First-principles data

Task: estimate the PBEsol on HSE06 geometries result for an oxygen divacancy in monoclinic ZrO$_2$ (P2$_1$/c) (charge +1, spin 1/2, on the O site with 4 Zr at a mean 2.21 Å and the O site with 3 Zr at a mean 2.09 Å, about C1 symmetry, nucleus: O with 3 Zr at 2.06 to 2.12 Å, 3.63 Å from the atom with the most spin).
Answer: a$_{iso}$(¹⁷O) -5.87 MHz, ¹⁷O dipolar hyperfine coupling T (A∥ = a$_{iso}$ + 2T) -2.39 MHz, ¹⁷O nuclear quadrupole coupling e²Qq/h 0.79 MHz and Voronoi atomic spin population ρ 0.037 electrons